First-principles data

1. Co24Fe5 in I-43m, No. 217, (110) facet: r²SCAN surface energy 2.42 J/m2
2. Pd3Si2 in P2_1/m, No. 11, (21-1) facet: r²SCAN surface energy 1.33 J/m2
3. BrCs2NO3 in Pnma, No. 62, (111) facet: r²SCAN+rVV10 surface energy 0.22 J/m2
4. As2BaPd2 in P4/mmm, No. 123, (112) facet: r²SCAN surface energy 0.75 J/m2
5. AlAs4CuGeSi in I-4, No. 82, (110) facet: r²SCAN (remark: may be polar) surface energy 0.80 J/m2
6. Ag2NbSbO6 in R3, (10-17) surface: r²SCAN surface energy 0.58 J/m2
7. Mg3SiB4 in P-6m2, (10-11) surface: r²SCAN surface energy 1.50 J/m2
8. CdO2Zn in P3m1, No. 156, (10-12) facet: r²SCAN surface energy 0.79 J/m2
9. Rb6Sn6Tl6Zn in R-3, No. 148, (02-21) facet: r²SCAN surface energy 0.22 J/m2
10. Ba2LuS6Ta in P2_1/c, No. 14, (100) facet: r²SCAN surface energy 0.59 J/m2
11. Ca3Lu2Mo3O20Ta2 in P2/c, No. 13, (010) facet: r²SCAN surface energy 0.54 J/m2
12. GaGe2Li3 in Cmcm, No. 63, (110) facet: r²SCAN+rVV10 (remark: perhaps lowered by a distortion) surface energy 0.63 J/m2